DFT results

compound  symmetry  system  functional  remark  result
tetragonal Ni₂NbSi₂(100)  I4/mmm  film 3.6 angstroms in thickness  r2SCAN meta-GGA  -  mean distance to the nearest neighbour 2.280 Å; distance between the film's outermost nuclei 2.175 Å; shortest distance between two atoms 2.209 Å
trigonal Ni₂CoMo₂Si₄(112̄0)  P3̄m1  film 3.8 angstroms in thickness  GGA-PBEsol  -  surface energy 1.9 J/m²
cubic cerium monoxide(001)  Fm3̄m  film 12.3 angstroms in thickness  r2SCAN meta-GGA  -  work function 2.4 eV
delafossite silver aluminate  R3̄m  point defect Te(Ag), 14.3% Te doping  r2SCAN meta-GGA  -  reflectance at 589 nm 17.58 %; refractive index at 589 nm 2.426; extinction coefficient at 589 nm 0.188; refractive index at 193 nm 1.450; extinction coefficient at 193 nm 0.879
tetragonal RuTi₅  P4/mmm  -  r2SCAN meta-GGA  -  density of states within about 0.2 eV of the Fermi level 1.279 states/eV per atom
rhombohedral ZnPdRh₂Sc₄  R3̄m  neutral point defect Pd(Rh), 32-atom supercell  r2SCAN+SOC  -  density of states within about 0.4 eV of the Fermi level 0.559 states/eV per atom
orthorhombic NbHf₃CN₂(010)  Imm2  film 11.3 angstroms in thickness  HSE06 hybrid DFT  -  density of states within about 0.2 eV of the Fermi level 0.376 states/eV per atom
strontium hexafluorotitanate  -  (110)-cut slab, film thickness ~9 Å, plane indexed on the ordered lattice, Cl replacing the outermost F atoms  HSE06 hybrid DFT  -  electron affinity 4.6 eV
orthorhombic NiTbMg(001)  Cmcm  film 9.8 angstroms in thickness  GGA-PBEsol  -  work function 3.3 eV
monoclinic Ni₃PdCo₄  C2/m  -  PET-OMat-S (machine-learned potential)  -  lowest optical phonon at the zone centre (negative if imaginary) 83.67 cm⁻¹
tetragonal GaAl₄Pt  P4/mmm  -  GGA-PBEsol  -  density of states within about 0.4 eV of the Fermi level 0.267 states/eV per atom
orthorhombic ordered Mg₀.₅Cd₀.₅S(010)  Pmc2₁  film 7.0 angstroms in thickness  HSE06 hybrid DFT  -  ionization potential 7.0 eV
CuBSe2  Pna21  -  GGA-PBEsol  -  mean electron mass 0.52 electron masses
trigonal In₃AuCo(112̄0)  P3m1  film 4.5 angstroms in thickness  HSE06 hybrid DFT  -  work function 4.2 eV
InGaS2  C2/c  (001) surface, 11.9 Å film  r2SCAN meta-GGA  -  mean distance to the nearest neighbour 2.400 Å; distance between the film's outermost nuclei 10.64 Å; shortest distance between two atoms 2.140 Å
Ta  Im-3m  Ni substituting for Ta, 1 in 32  r2SCAN meta-GGA  doubtful  density of states within about 0.4 eV of the Fermi level 1.167 states/eV per atom